First-principles data

compound; symmetry; system; method; remark; result
NbW₂MoSe₈ (niobium tungsten molybdenum selenide); Pmm2, #25; sulfur substituting for selenium (S_Se) (next to 2 Mo and 1 W), substituted fraction x = 1/16; GFN1-xTB (tight binding); -; D(E) averaged from about 0.4 eV below to about 0.4 eV above E_F 0.302 states/eV per atom
Hf₃TaS₃Se₅; Pm, #6; -; LDA; doubtful; D(E) averaged from about 0.4 eV below to about 0.4 eV above E_F 0.264 states/eV per atom
TaNb₃PN₃; Pm, #6; oxygen substituting for nitrogen (O_N) (site 2 of 3), substituted fraction x = 1/12; r2SCAN+rVV10; -; D(E) averaged from about 0.4 eV below to about 0.4 eV above E_F 0.135 states/eV per atom
TiMo2ReS8; Pmm2; -; optB88-vdW; -; D(E) averaged from about 0.4 eV below to about 0.4 eV above E_F 0.452 states/eV per atom
Ti₂CrN₃ (titanium chromium nitride); Immm, #71; bismuth substituting for titanium (Bi_Ti), 25% Bi doping; LDA; -; "D(E) averaged from about 0.4 eV below to about 0.4 eV above E_F 0.417 states/eV per atom; DOS spin polarization near E_F -2.64 %; total magnetic moment per cell 4.584 μB; largest local magnetic moment (spin contribution) 2.694 μB"
ThRu₃B₂ (thorium ruthenium boride); P6/mmm, #191; -; PBEsol; -; "D(E) averaged from about 0.4 eV below to about 0.4 eV above E_F 0.679 states/eV per atom; G_H 108.9 GPa; E_VRH 285.3 GPa; elastic stiffness coefficient c11 418.2 GPa; elastic stiffness coefficient c12 181.9 GPa; elastic stiffness coefficient c13 162.1 GPa"
lanthanum hexaboride; Pm3̄m, #221; neutral boron self-interstitial (Bᵢ), cell size N_atoms = 28; LDA; -; D(E) averaged from about 0.4 eV below to about 0.4 eV above E_F 0.127 states/eV per atom
Au-In-Sn compound AuInSn₂; P6̄m2, #187; -; PBEsol; -; D(E) averaged from about 0.4 eV below to about 0.4 eV above E_F 0.443 states/eV per atom
Ta₅Ge₃ (tantalum germanide); Fmmm, #69; gallium substituting for germanium (Ga_Ge) (9-fold site), substituted fraction x = 1/12; PBEsol; -; D(E) averaged from about 0.4 eV below to about 0.4 eV above E_F 0.346 states/eV per atom
tantalum; Im3̄m, #229; substitutional hafnium impurity (Hf_Ta), 1.85% Hf doping; r2SCAN; -; D(E) averaged from about 0.4 eV below to about 0.4 eV above E_F 1.282 states/eV per atom
WMoO₄ (tungsten molybdenum oxide); Cmmm, #65; -; revPBE; -; D(E) averaged from about 0.4 eV below to about 0.4 eV above E_F 0.335 states/eV per atom
Hf₈Al₃Ge (hafnium aluminum germanide); P422, #89; indium substituting for aluminum (In_Al) (site 2 of 3), substituted fraction x = 1/6; LAK; -; D(E) averaged from about 0.4 eV below to about 0.4 eV above E_F 0.677 states/eV per atom
bct tin; I4/mmm, #139; neutral carbon in an interstitial position (Cᵢ), cell size N_atoms = 32; PBE+D3; doubtful: the k-mesh, or the interpolation on it, may be too coarse; D(E) averaged from about 0.4 eV below to about 0.4 eV above E_F 0.561 states/eV per atom
Pd-Cd-Hg-Al compound PdCdHgAl; Pm, #6; -; PBEsol; -; "D(E) averaged from about 0.4 eV below to about 0.4 eV above E_F 0.327 states/eV per atom; energy of mixing ΔE_mix (reference states: PdCd₂Al and PdHg₂Al, both in space group Pm) -9.522 meV per atom"
Ta₂SeS₃; P3m1, #156; -; PBE+D3(BJ); -; D(E) averaged from about 0.4 eV below to about 0.4 eV above E_F 0.456 states/eV per atom
Co-Ni-Cu compound CoNi₄Cu; Cm, #8; -; rSCAN; -; "D(E) averaged from about 0.4 eV below to about 0.4 eV above E_F 1.157 states/eV per atom; DOS spin polarization near E_F -73.96 %; largest local magnetic moment (spin contribution) 2.001 μB"
rhombohedral Sb; R-3m; Te substituting for Sb, 1 in 32; rSCAN; -; D(E) averaged from about 0.4 eV below to about 0.4 eV above E_F 0.222 states/eV per atom
Ir-Al compound IrAl₂; P4/mmm, #123; zinc substituting for aluminum (Zn_Al), substituted fraction x = 1/16; PBE; -; D(E) averaged from about 0.4 eV below to about 0.4 eV above E_F 0.309 states/eV per atom
NbWSe₃Te; P3m1, #156; -; rev-vdW-DF2; doubtful; D(E) averaged from about 0.4 eV below to about 0.4 eV above E_F 0.451 states/eV per atom
WMoTe4; P21/m; -; PBE+D3(BJ); -; D(E) averaged from about 0.4 eV below to about 0.4 eV above E_F 0.336 states/eV per atom
SnSi₃ (tin silicide); R3̄m, #166; neutral vacancy on the silicon sublattice (V_Si) (next to 4 Si), cell size N_atoms = 32; WC; -; D(E) averaged from about 0.4 eV below to about 0.4 eV above E_F 0.172 states/eV per atom
Ta₂NbN₃ (tantalum niobium nitride); P6̄m2, #187; neutral niobium-on-tantalum antisite (Nb_Ta), cell size N_atoms = 24; vdW-DF-cx; -; D(E) averaged from about 0.4 eV below to about 0.4 eV above E_F 0.088 states/eV per atom
Co-Ni-Al compound CoNiAl₂; P4/mmm, #123; -; r2SCAN; -; D(E) averaged from about 0.4 eV below to about 0.4 eV above E_F 0.516 states/eV per atom
Ta3CN2; Pmm2; neutral Ta vacancy (site 3 of 4), 24-atom cell; r2SCAN; -; D(E) averaged from about 0.4 eV below to about 0.4 eV above E_F 0.300 states/eV per atom